First-principles data

* Pnma PtSi(101) on Fd-3m YIr2(110), fit 2: r²SCAN+rVV10 separation work 4.16 J m⁻², closest atomic contact across the interface 2.33 Å, ΔΦ (PtSi relative to YIr₂) 0.545 eV
* Cmcm V2B3(010) on I-42m Cu2CdSnTe4(001): r²SCAN+rVV10 (remark: this method failed a lab check: work of separation) separation work 2.39 J m⁻²
* Fm-3m NbN(100) on Fm-3m BaO(100): r²SCAN+rVV10 (remark: this method failed a lab check: work of separation) separation work 0.731 J m⁻²
* Tl(0001)/Ta-terminated TaN(10−11) (tungsten carbide structure) interface: r²SCAN+rVV10 ideal work of separation (W_sep) 2.17 J m⁻², effective work of adhesion min(W_sep, 2γ_metal) 0.938 J m⁻², contact angle 0 °, interfacial spacing d 2.58 Å
* Fm-3m CaF2(110) on Fd-3m Si(110), fit 2: r²SCAN+rVV10 separation work 0.898 J m⁻², closest atomic contact across the interface 1.79 Å, interfacial dipole -3.40 eV
* film of cubic Fe(110) on D03 Fe₃Si(110): r²SCAN+rVV10 separation work 5.44 J m⁻², closest atomic contact across the interface 2.40 Å, ΔΦ (Fe relative to Fe₃Si) 0.264 eV
* film of cubic PbS(111) on trigonal CaCd₂P₂(0001): r²SCAN+rVV10 separation work 0.606 J m⁻², closest atomic contact across the interface 2.71 Å, interfacial dipole -0.428 eV
* film of trigonal La₂O₃(0001) on cubic ZnS(111)A: r²SCAN+rVV10 separation work 1.08 J m⁻², closest atomic contact across the interface 2.07 Å, interfacial dipole -0.987 eV
* film of zinc-blende ZnTe(111)A on trigonal Mg₄Ta₂O₉(0001), fit 2: r²SCAN+rVV10 separation work 0.705 J m⁻², closest atomic contact across the interface 2.12 Å, interfacial dipole 1.48 eV
* film of trigonal V₆C₅(0001) on fcc Cu(111): r²SCAN+rVV10 separation work 4.04 J m⁻², closest atomic contact across the interface 1.94 Å, ΔΦ (V₆C₅ relative to Cu) 0.576 eV
* film of cubic GaN(110) on trigonal SrMg₂Sb₂(0001): r²SCAN+rVV10 separation work 1.26 J m⁻², closest atomic contact across the interface 2.01 Å, interfacial dipole 0.971 eV
* Pd(001) on Nb2O5(111) (B-type pentoxide structure): r²SCAN+rVV10 (remark: this method failed a lab check: a work of adhesion's change between two substrates) ideal work of separation (W_sep) 1.13 J m⁻², effective work of adhesion min(W_sep, 2γ_metal) 1.13 J m⁻², contact angle 117 °